Relaxed structures from a DFT study of Ta on Ga's site in GaAlSb2 (P-4m2)

They can include metastable forms and reference structures, such as a clean host or a free molecule. Learned potentials proposed many of the starting structures, and made any amorphous part.

A periodic cell (Al12Ga11Sb24Ta, charge -3, net moment 3 μB), relaxed in DD-RSH-CAM:
48
Lattice="-4.3383 -8.6766 -6.1288 4.3383 -8.6766 6.1288 -8.6766 4.3383 6.1288" pbc="T T T"
Al -2.225 -10.876 -3.09
Al -2.226 -6.448 -3.092
Al -6.523 -6.352 -3.027
Sb -2.21 -13.073 -1.602
Sb -6.514 -8.659 -1.631
Sb -2.203 -8.665 -1.604
Sb -2.202 -4.265 -1.582
Sb -6.541 -4.227 -1.472
Ga -0.058 -13.092 -0.042
Ga -4.369 -8.675 -0.033
Ga -0.059 -8.686 -0.016
Ga -8.791 -4.298 -0.044
Ga -4.342 -4.294 0.014
Ga -0.056 -4.259 -0.015
Ga -2.89 -0.003 0.917
Sb -0.094 -10.904 1.441
Sb -0.092 -6.465 1.439
Sb -0.052 -15.228 1.529
Sb -4.333 -10.858 1.504
Sb -8.726 -6.497 1.487
Sb -4.33 -6.497 1.516
Sb -8.744 -2.119 1.485
Sb -0.049 -2.108 1.534
Sb -4.354 -2.184 1.588
Al -6.523 -10.898 3.024
Al -6.541 -6.527 3.015
Al -6.567 -2.156 3.036
Al -2.189 -10.717 3.118
Al -2.182 -6.667 3.128
Al -2.184 -2.293 3.113
Sb 1.702 -8.663 4.254
Sb -6.553 -8.706 4.541
Sb -6.698 -12.999 4.639
Sb -2.193 -4.452 4.623
Sb -6.56 -4.348 4.558
Sb -6.555 0.024 4.558
Sb -1.87 -8.699 4.797
Ga -4.261 -8.7 5.932
Ta 3.88 -8.67 5.973
Ga -4.383 -4.389 6.118
Ga -0.002 -4.389 6.136
Ga -4.337 0.015 6.054
Sb -4.365 -6.591 7.593
Sb -4.346 -2.162 7.578
Sb -0.016 -6.505 7.705
Al -6.553 -2.159 9.038
Al -6.562 -6.508 9.052
Al -2.213 -6.449 9.182

A periodic cell (Al12Ga11Sb24Ta, charge -1, net moment 1 μB), relaxed in DD-RSH-CAM with forces of up to 0.15 eV/Å left:
48
Lattice="-4.3383 -8.6766 -6.1288 4.3383 -8.6766 6.1288 -8.6766 4.3383 6.1288" pbc="T T T"
Al -2.246 -10.848 -3.141
Al -2.24 -6.483 -3.133
Al -6.582 -6.341 -2.999
Sb -2.236 -13.006 -1.599
Sb -6.513 -8.669 -1.646
Sb -2.242 -8.672 -1.611
Sb -2.251 -4.328 -1.59
Sb -6.552 -4.221 -1.46
Ga -0.064 -8.68 -0.067
Ga -4.396 -8.688 -0.023
Ga -8.738 -4.3 0.024
Ga -4.365 -4.315 0.027
Ga -2.871 -0.007 0.94
Sb -0.143 -10.863 1.44
Sb -0.138 -6.498 1.443
Sb -0.125 -15.074 1.522
Sb -4.37 -10.869 1.521
Sb -8.713 -6.512 1.502
Sb -4.349 -6.511 1.514
Sb -0.13 -2.241 1.511
Sb -8.72 -2.109 1.505
Sb -4.351 -2.178 1.562
Al -6.532 -6.523 3.032
Al -6.545 -2.155 3.042
Al -6.543 -10.893 3.071
Al -2.232 -10.721 3.12
Al -2.221 -6.657 3.132
Al -2.238 -2.327 3.144
Sb 2.206 -8.66 4.178
Sb -6.455 -8.696 4.557
Sb -6.545 -4.343 4.559
Sb -6.522 0.012 4.567
Sb -6.642 -13.016 4.701
Sb -1.791 -8.695 4.75
Sb -2.211 -4.466 4.654
Ga -8.69 -8.655 5.998
Ga -4.157 -8.691 5.973
Ga -8.735 -0.014 6.026
Ta 3.959 -8.646 6.132
Ga -4.397 -4.385 6.146
Ga -4.312 0.013 6.065
Ga -0.017 -4.384 6.152
Sb -4.355 -6.587 7.619
Sb -4.347 -2.156 7.601
Sb -0.033 -6.518 7.691
Al -6.603 -6.619 9.002
Al -6.594 -2.042 8.992
Al -2.212 -6.468 9.212
